Within r2SCAN+rVV10, a free-standing (111) film of 5 cation layers cut from cubic P-43m ZrO2 (with 2 × (O replaced by NH) on each face per 45 Å² cell) (remark: not checked against measurements; the film left that phase as it relaxed, and what it became depends on the search; the bare film was held to its symmetry) is found to have a ΔE_rxn of the bare slab with NH₃, evolving H₂O, per O exchanged for NH (negative if exothermic) of 0.961 eV.